Computed values

Compound	Symmetry	Method	ΔEf [eV per atom]
RbInSnAs2 (rubidium indium tin arsenide)	#12	r2SCAN+rVV10	-0.4
Mg2Mn3O8 (magnesium manganese oxide)	#186	r2SCAN+U	-2.2
K3LaNd2Te6	C2/m	r2SCAN+rVV10	-1.7
TlLa3S6 (thallium lanthanum sulfide)	#36	r2SCAN+rVV10	-1.9
Sc-Au-Bi compound Sc2Au2Bi	#127	DFT (r2SCAN)	-0.7
Zr-Au-Zn compound Zr2AuZn2	#12	DFT (r2SCAN)	-0.4
AgIrS2 (silver iridium sulfide)	#166	DFT (r2SCAN)	-0.4
Sc-Hf-Ag compound Sc4HfAg3	#123	DFT (r2SCAN)	-0.2
K2CuInCl6 (potassium copper indium chloride)	#225	r2SCAN+rVV10	-1.6
LiPd6Si4 (lithium palladium silicide)	#187	DFT (r2SCAN)	-0.6
Sr-Rh-Cu-Zn compound Sr2Rh3CuZn4	#115	DFT (r2SCAN)	-0.3
Zr5ZnAs3 (zirconium zinc arsenide)	#193	DFT (r2SCAN)	-1.0
Zr-Ti-Ga compound ZrTi2Ga5	#139	DFT (r2SCAN)	-0.5
DyNi2P2 (dysprosium nickel phosphide)	#139	DFT (r2SCAN)	-1.1
Mg3MnS4	P-43m	DFT (r2SCAN)	-1.5
C8H8F6N2O4S2	#9	r2SCAN+rVV10	-0.7
monoclinic Na3Fe2(PO4)3	#15	r2SCAN+U	-2.4
KBe4P3 (potassium beryllium phosphide)	#123	DFT (r2SCAN)	-0.5
Ca-Mg-Au-Al compound CaMgAuAl	#38	DFT (r2SCAN)	-0.6
Zr2PTe2	#166	r2SCAN+rVV10	-1.3
Fr4Ag6S5 (francium silver sulfide)	#157	r2SCAN+rVV10	-0.6
Ca-La-Sc compound CaLa14Sc	#123	DFT (r2SCAN)	0.0
Na3CeSc3Se8	R-3m	r2SCAN+rVV10	-1.8
Rb2Hg2TeO6	C2/m	DFT (r2SCAN)	-1.1
CsHg2F8 (cesium mercury fluoride)	#71	DFT (r2SCAN)	-1.6
K3Y2SbTe6	#12	r2SCAN+rVV10	-1.3
Mg-Nb-Pt-Bi compound Mg2NbPt3Bi3	#9	DFT (r2SCAN)	-0.5
Ni2FeAsO6	#146	r2SCAN+U	-1.4
BiAlS2	P3m1	r2SCAN+rVV10	-0.9
Y-Zn-Al compound YZn9Al2	#141	DFT (r2SCAN)	-0.2
CuBrCl4	#15	r2SCAN+rVV10	-0.4
Y-Sc-Pt compound YScPt2	#11	DFT (r2SCAN)	-1.3